Simulation summary

According to transition-state theory on r2SCAN+rVV10, the reaction As-As + HCl → As-Cl + H-As of one molecule with one As-As bond in a-As2Se3 (one bond, 2.55 Å, low-TS site, attacked As: 2 Se, 1 As, leaving As: 1 Se, 2 As, at 85° and 101° to the bond) (remark: not checked against measurements; a learned potential made the glass; may be several orders of magnitude too high; the highest of 2 saddles; a higher saddle may lie on the way; no tunnelling or back reaction) has a log10 of the rate constant in s⁻¹ (once the molecule is beside the bond, 25 °C) of -4.4 and a log10 of the rate per bond in s⁻¹ (in equilibrium with the gas at 1 bar, 25 °C) of -4.6. According to r2SCAN-D4//ωB97X-D3(BJ), the gas-phase ligand exchange Cu(dmap)2 + SiH2Cl2 → CuH(dmap) + SiHCl2OCH(CH2N(CH3)2)(CH3) (dmap: 1-dimethylamino-2-propoxide) (remark: not checked against measurements) has a transition-state enthalpy at 298 K (relative to the separated reactants, doublet path, step 1 of 2) of -34.3 kJ/mol. At the r2SCAN level, an O atom (bonded to 2 Ga and 1 Zn; 3.42 Å from the defect) at an O vacancy (charge 0; the missing O was bonded to 2 Ga and 1 Zn; nearest metals Ga at 1.3 Å, Zn at 1.8 Å, Ga at 2.4 Å, Ga at 2.9 Å and Zn at 3.5 Å) in amorphous Ga-Zn oxide (Ga:Zn = 5:1) (remark: not checked against measurements; a learned potential made the glass; with the core hole its sign may differ) shows an initial-state O 1s binding-energy shift (relative to its element's mean in the defect-free film) of -0.41 eV and an initial-state O 1s binding-energy shift (relative to the same atom without the defect) of -0.17 eV. According to HSE06+D3(BJ), interstitial oxygen close to the interface of a-Al2O3 on 1L MoS2 (0.4 Å into the monolayer MoS2 from interface 1, bonded to 1 S at charge 0, bonded to 2 Al + 1 H at charge -2) (remark: one site in one model; the defect moves or rebonds away from this site; its depth differs with its charge) has a net spin moment (charge state -1) of 1 μB, a length of the O atom's shortest bond, to H (charge state -1) of 0.964 Å, an intrinsic atomic orbital (IAO) charge of the O atom (charge state -1) of -0.56 e and a largest Hirshfeld spin of one atom, on O (charge state -1) of 0.53 μB. At the rev-vdW-DF2 level, SiH3SiHSiH3 adsorbed on Ru/Si-terminated CsCl-type RuSi(110) precovered with 3.1 PF3 per nm² (A = 0.97 nm²) (remark: an adsorbate has partly split; an adsorbed state may be short-lived) shows a shortest bond from adsorbate Si to surface Ru of 2.39 Å, a shortest bond from adsorbate Si to surface Si of 2.89 Å, a shortest bond from adsorbate H to surface Ru of 1.73 Å, a longest Si-H bond length within the adsorbate of 1.69 Å and a longest Si-Si bond length within the adsorbate of 2.87 Å. According to r2SCAN+rVV10, a bilayer of H-MoSTe (S-Mo-Te from the bottom) on H-MoSTe (Te-Mo-S from the bottom) in AbA BaB stacking (sites lettered from the bottom, anions in capitals) (remark: not checked against measurements) has an interlayer spacing between the facing atomic planes of 3.077 Å, an interlayer shear mode of rigid layers of 14.9 cm-1 and an interlayer breathing mode of rigid layers of 31.5 cm-1. At the LAK on r2SCAN geometries level, a Ga atom (bonded to 4 O at 1.79 to 1.89 Å) (the higher in coupling of 2 such) in amorphous gallium zinc oxide with an atomic Ga:Zn ratio of 2:1 (no defects, quench #3) (remark: such values missed their lab check; a learned potential made the glass) shows a quadrupole coupling C_Q of ⁷¹Ga of -12.9 MHz. At the HSE06 level, near-interface W_Hf in an a-HfO2/a-InGaZn4O7 stack (at a depth of 0.6 Å in amorphous HfO2 from interface 1, 5-fold coordinated by O) (remark: one site in one model) shows a net spin moment (charge state +2) of 0.00 μB, a length of the W atom's shortest bond, to O (charge state +2) of 1.757 Å and an intrinsic atomic orbital (IAO) charge of the W atom (charge state +2) of 1.99 e. According to r2SCAN+rVV10//rev-vdW-DF2, PtCl2(CO)2* scission to PtCl(CO)2* + Cl* on Si-terminated PtSi (011) (axis convention b < a < c) precovered by 15.8 Si nm⁻² (A = 1.58 nm²) (remark: the same calculation in rev-vdW-DF2 missed its lab check on clean surfaces' barriers; the surface itself rearranges; an adsorbed state may be short-lived; the barrier may be too high, as the path starts above the reactants' lowest state; the saddle has no imaginary mode on a rigid slab; the search may have missed a lower arrangement of the layer; the saddle is mainly another motion than the bond's breaking) has an activation barrier from the adsorbed reactant of 0.34 eV. At the ωB97M-V on a saddle from the learned potential OrbMol-v2 level, the oxidative addition MoBr4(g) + HI(g) → MoHBr4I(g) (remark: not checked against measurements; DFT didn't confirm this saddle) shows a transition-state electronic energy relative to the separated reactants (singlet path) of 131.8 kJ/mol and a transition-state electronic energy relative to the separated reactants (triplet path) of 148.5 kJ/mol. At the HISS level, Ga vacancy near the pseudomorphic Al0.5Ga0.5N/GaN(0001) interface (1.0 Å into the GaN from interface 1 (Ga-face (0001) GaN against Al0.5Ga0.5N), site bonded to 4 N) (remark: one site in one model; the defect moves or rebonds away from this site; includes a wider rearrangement of the stack; a broken-symmetry spin state; the same calculation in HSE06 missed its lab check) shows an effective correlation energy U (charge +2) of -1.15 eV. At the DD-PBE0 on HSE06 geometries level, the F(i)–Ga(Si) complex in 4H-silicon carbide in P6_3mc, No. 186 (4H polytype, charge -1, spin 1/2, on the hexagonal site of Si, about C1 symmetry, nucleus: Si with 4 C at 1.83 to 1.89 Å, 1.83 Å from the atom with the most spin, mean of 2 alike) (remark: this charge is never the stable one) shows a net spin on the atom (in its Voronoi cell) of 0.012 electrons. According to r2SCAN ΔSCF, the F(i)–Zr(In) complex in bixbyite indium oxide in Ia-3, No. 206 (charge 0, on the In site with 6 O at 2.13 to 2.23 Å, atom: Zr with 6 O at 2.07 to 2.21 Å and 1 F at 2.12 Å, part of the defect) (remark: such values missed their lab check, which had only other elements) has a core-level Zr 3d binding-energy shift (relative to Zr on In's site at charge +1) of -0.31 eV, an initial-state part of the Zr 3d shift (relative to Zr on In's site at charge +1) of -0.33 eV and a final-state (screening) part of the Zr 3d shift (relative to Zr on In's site at charge +1) of 0.02 eV. At the PBEsol on HSE06 geometries level, the Cu(i)–Ge(Si) complex in α-quartz silica in P3_221, No. 154 (charge +2, spin 1/2, about C1 symmetry, nucleus: O with 1 Si at 1.68 Å, 1 Ge at 1.78 Å and 1 Cu at 2.16 Å, 2.16 Å from the atom with the most spin) shows an isotropic ¹⁷O hyperfine coupling a of -29.4 MHz, an axial ¹⁷O hyperfine coupling b (A∥ = a + 2b) of -10.8 MHz and a net spin on the atom (in its Voronoi cell) of 0.062 electrons. According to r2SCAN ΔSCF on r2SCAN+rVV10 geometries, a surface O atom (bonded to W of the adsorbate; accepting an H bond from O; 2.6 Å above the adsorbate-free surface's top heavy atom) beside reacted WF6 (split into F5OW (with O from the slab, with no bond to the surface) and F (on Mg)) on MgO(111) after surface hydroxylation, with 13.1 OH/nm² in bridging positions (1.09 nm⁻² coverage) (remark: its lab check passed, but had no case like this; other products may be lower) has a core-level O 1s binding energy (from the vacuum level of the adsorbate-free surface, calibrated to one measured line) of 534.24 eV, a core-level O 1s binding-energy shift (relative to the substrate's own line) of 2.01 eV, an initial-state part of the O 1s shift (relative to the substrate's own line) of 2.35 eV and a final-state (screening) part of the O 1s shift (relative to the substrate's own line) of -0.34 eV. At the HSE06 ΔSCF on r2SCAN+rVV10 geometries level, an N atom (bonded to 2 C, and to Ga of the surface) of intact adsorbed pyridine on pristine (010) facet of β-phase Ga2O3 (0.73 nm⁻² coverage) (remark: its lab check passed, but had no case like this; the surface is metastable, as it has a lower form; less sure, as electrons probably drifted into a level that the hole pulls down) shows a core-level N 1s binding energy (from the vacuum level of the adsorbate-free surface, calibrated to one measured line) of 406.37 eV. According to rev-vdW-DF2, AlH3(N(CH3)3) adsorbed on Rh(111) precovered with 1.9 acac per nm² (1.57 nm² cell, acac: acetylacetonate) (remark: this method missed its lab check on clean surfaces; it may split as it lands; the clean surface's cell may differ in width) has a change in adsorption energy from the clean surface (positive if weaker) of 0.35 eV. According to HSE06 ΔSCF on r2SCAN+rVV10 geometries, a surface O atom (bonded to 3 Hf, and to Hf of the adsorbate; 1.2 Å below the adsorbate-free surface's top heavy atom) beside reacted HfCl4 (split into Cl3Hf (on Hf and O) and Cl (on Hf)) on bare amorphous HfO2 (coverage 0.84 per nm²) (remark: its lab check passed, but had no case like this; one small patch, and a learned potential made the glass; other products may be lower) has a core-level O 1s binding energy (from the vacuum level of the adsorbate-free surface, calibrated to one measured line) of 536.04 eV and a core-level O 1s binding-energy shift (relative to the substrate's own line) of 0.42 eV. At the RPBE level, an individual Cu adatom at the Re(0001) B-step with triangular microfacets (remark: the same calculation in r2SCAN+rVV10 missed its lab check on barriers) shows a hopping barrier on the upper terrace of 0.138 eV, a hopping barrier along the step's foot of 0.389 eV, a barrier for descending the step by a hop, from its upper edge of 0.249 eV and a Ehrlich-Schwoebel barrier by a hop (descent saddle less terrace saddle) of 0.171 eV. According to HISS, O vacancy with added H near the amorphous La2O3/amorphous SiO2 interface (a-SiO2 side of interface 1, d = 6.0 Å) (remark: one site in one model; shallow levels aren't counted; the passivant doesn't stay bonded at the defect; includes a wider rearrangement of the stack; its depth differs with its charge) has a stable charge with the Fermi level at the VBM of amorphous La2O3 of 3 e and a stable charge with the Fermi level at the CBM of amorphous La2O3 of -1 e. At the HSE06 level, an adsorbed nickel atom on freestanding single-layer MoS2 (2H phase) under a biaxial tensile strain of 2% (remark: not checked against measurements) shows a binding energy of the free neutral atom to the sheet (positive if bound) of 1.96 eV. At the r2SCAN level, an As dangling bond (backed by one Al, one Ga and one In) with added SH near the interface of Al2O3 on As-terminated In0.5Ga0.5As(001) (in the In0.5Ga0.5As, 1.1 Å away from interface 1 with Al2O3, top (001) face, arsenic termination) (remark: one site in one model; the site was built around H, so may be tight; a lower structure may be missing; the passivant doesn't stay bonded at the defect; the defect moves or rebonds away from this site; not checked against measurements) shows a passivation reaction energy (negative if exothermic) exchanging atoms with orthorhombic S8 and H2 molecules (Fermi level at mid-gap of In0.5Ga0.5As) of -0.78 eV and a passivation reaction energy (negative if exothermic) from H2S, releasing 1/2 H2 (Fermi level at mid-gap of In0.5Ga0.5As) of -0.49 eV. At the DD-r2SCAN level, the V(O) defect in α-quartz germanium dioxide (net spin moment: 1 μB for charge +1, 0 μB for charge 0, metastable defect configuration for charge +1) (remark: one charge is never the lowest (negative U); such values missed their lab check) shows a vertical emission energy if radiative (electron capture at charge +1) of 3.37 eV, a vertical photoionization energy (electron release from charge 0) of 6.91 eV, a vertical emission energy if radiative (hole capture at charge 0) of 0.92 eV and a vertical photoionization energy (hole release from charge +1) of 4.45 eV. At the r2SCAN level, the S(As) defect in CuAu-type In0.5Ga0.5As (ordered alloy, ground-state structure in each charge state) (remark: not checked against measurements) shows a relaxation volume (charge +1, Fermi level at the valence band top) of -1.4 Å³, a relaxation volume (charge +1, Fermi level at the conduction band bottom) of 14.0 Å³, a slope of the formation energy with tensile biaxial strain in the (001) plane (charge +1, Fermi level at the valence band top) of -29 meV/%, a slope of the formation energy with tensile strain under uniaxial stress along [100] of the tetragonal cell (charge +1, Fermi level at the valence band top, minimum over orientations) of -20 meV/% and a slope of the formation energy with tensile strain under uniaxial stress along [100] of the tetragonal cell (charge +1, Fermi level at the valence band top, maximum over orientations) of -9 meV/%.